Computed values

Task: estimate the HSE06 result for Ru on Al's site in wurtzite AlN (P63mc) (charge 0, spin 1/2, about C1 symmetry, nucleus: Al with 4 N at 1.88 to 1.91 Å, 3.21 Å from the atom with the most spin) (remark: the isotropic part lacks core polarization).
Answer: principal ²⁷Al hyperfine value (smallest in size) 9.16 MHz, principal ²⁷Al hyperfine value (middle in size) 9.60 MHz and principal ²⁷Al hyperfine value (largest in size) 11.6 MHz